Simulation summary

Q: What does r2SCAN+rVV10 give for NbIn32Sn16Te15 (P-4, no. 81)?
A: The magnetic moment is 0.00 μB per atom.

Task: estimate the r2SCAN meta-GGA result for Ta5N6 (C2/m, no. 12).
Answer: magnetic moment 0.00 μB per atom

Q: What does r2SCAN+rVV10 give for Ca2LaN2 (P-3m1, no. 164)?
A: The magnetic moment is 0.00 μB per atom.

Q: What does r2SCAN meta-GGA give for Mn2FeRh4Sb (Pmmn, no. 59)?
A: The magnetic moment is 1.74 μB per atom.

Task: estimate the r2SCAN meta-GGA result for Ni3InAs (P-6m2, no. 187) (remark: the magnetic order is undecided).
Answer: magnetic moment 0.00 μB per atom

Q: What does r2SCAN meta-GGA give for LiGaAlSbO6 (Pna2_1, no. 33)?
A: The magnetic moment is 0.00 μB per atom.

Q: What does r2SCAN meta-GGA give for Mg2TiB4 (R-3m, no. 166)?
A: The magnetic moment is 0.00 μB per atom.

Task: estimate the r2SCAN0 result for cubic Y2O3 (Ia-3, no. 206).
Answer: magnetic moment 0.00 μB per atom